DFT results

HSE run on rhombohedral Ba2ZnTeO6 [R-3m] finished: calculated smallest direct band-gap energy Eg,dir = 3.95 eV
r²SCAN run on YPd6Ga4 [P-6m2] finished: mean atomic volume = 16 Å^3/atom